Computed values

compound, case, functional, remark, log10(k_Eyring/s⁻¹) per bond at 80 °C with 1 mol/L etchant
aqueous cleavage of the Si-O bond of Si(OH)2F-OSiH3 (a cluster model of SiO2) by water (helped by acetic acid), "3 further explicit waters, etchant at 1 mol/L, associative path", ωB97M-V/C-PCM//B3LYP-D4, this method missed its lab check; the change with temperature is unreliable, 2.1